DFT results

| formula | symmetry | system | functional | remark | result |
|---|---|---|---|---|---|
| alpha-beryllia | - | nearest-neighbor V_{Be}–H_{i} pair, most stable configuration of each charge state | hybrid DFT (HSE06) | not checked against measurements | transition level above valence band (+1/0) 0.88 eV; pressure coefficient of the transition level's height above the valence band (+1/0) -6 meV/GPa; pressure coefficient of the transition level's depth below the conduction band (+1/0) 56 meV/GPa |
| Si22C22O33H66 model of organosilicate glass (SiCOH) with a methyl-to-silicon ratio of 1 | - | one Ne atom | PBE0-D3(BJ) on r2SCAN+rVV10 geometries | not checked against measurements; the glass is a bond-switching model; in some cells the gas only turns or shifts at the saddle, or what the saddle joins is unconfirmed, or the barrier is only a lower bound for its path, or one of the path's saddles is unconfirmed, so the barrier may be too low | barrier to permeation (highest point of the easiest path through the glass, relative to the free gas, median over 5 cells) 0.21 eV; barrier to diffusion (highest point of the easiest path through the glass, relative to the lowest site, median over 5 cells) 0.29 eV |
| non-crystalline La2O3 layer over a non-crystalline HfO2 underlayer | - | O atom (bonded to 2 Hf at 2.08 Å and 1 La at 2.57 Å; 0.3 Å into the amorphous La2O3 from the interface) in a stack | hybrid DFT (HSE06) | one small model of the interface | intrinsic-atomic-orbital (IAO) charge of O (ground state) -0.80 e |
| Ga2O3 (gallia) | No. 12 | β-Ga2O3 type, a > c > b, monoclinic angle 104°, [10-1] tension, other stress components relaxed | DFT (r2SCAN) | past the first instability in r2SCAN | stiffness of the softest long-wavelength acoustic wave (at 10% tensile strain) -2.5 GPa |